At the r2SCAN level, Ti4CoN2 [Cmcm, orthorhombic] shows an EFG Vzz (Co) of 6.19 ×10²¹ V/m², an asymmetry parameter η of the Co EFG tensor of 0.80, a Co NQCC (absolute value) of 62.9 MHz, a highest nuclear quadrupole resonance frequency of cobalt of 12.6 MHz, an EFG Vzz (N) of -0.14 ×10²¹ V/m² and an asymmetry parameter η of the N EFG tensor of 0.51.

According to r2SCAN, ordered Hf0.5Zr0.5ZnGa [P-3m1, trigonal] has an elastic stiffness C11 of 242 GPa, an elastic stiffness C12 of 61.5 GPa, an elastic stiffness C13 of 85.3 GPa, an elastic stiffness C33 of 179 GPa, an elastic stiffness C44 of 105 GPa and an elastic stiffness C14 of -0.6 GPa.

According to r2SCAN, GdAg6O8Cl [Fm-3m, cubic] has an Ag 4d orbital occupancy per atom of 9.3, a centre of gravity of the occupied Ag 4d states with respect to the Fermi energy of -4.14 eV, a Gd 5d orbital occupancy per atom of 1.1, a centre of gravity of the occupied Gd 5d states with respect to the Fermi energy of -4.31 eV, a Gd 4f orbital occupancy per atom of 7.1 and a centre of gravity of the occupied Gd 4f states with respect to the Fermi energy of -3.47 eV.

At the r2SCAN level, Pt2Cu3 [R-3m, rhombohedral] shows a real dielectric function ε1(633 nm) of -15 and an imaginary part of the dielectric function at 633 nm of 16.

According to r2SCAN, Sr2PdPt4Si3 [P-4m2, tetragonal] has an absorption cross section per particle volume (C_abs/V) for a small sphere immersed in water, 400 to 700 nm of 24 μm²/μm³ and an absorption cross section per particle volume (C_abs/V) for a small sphere immersed in water, 700 to 1350 nm of 6.3 μm²/μm³.

According to r²SCAN shifted to the HSE06 gap, Li8Ta2O9 [P-1] has a refractive index n for 589 nm light polarised almost normal to the a–b plane of 1.87, a n (λ = 589 nm, E at 5° to a) of 1.89 and a RI (λ = 589 nm, close to the ac-plane normal) of 1.90.

At the r2SCAN level, Zr5Pb3Si [P63/mcm, hexagonal] shows a ρλ along the worst axis of 31.5 ×10⁻¹⁶ Ω m².

At the r²SCAN+rVV10 level, Na2InPuI6 [R3, rhombohedral] shows a shortest Pu–I distance of 3.10 Å, a shortest Na–I distance of 3.15 Å and a shortest In–I distance of 3.34 Å.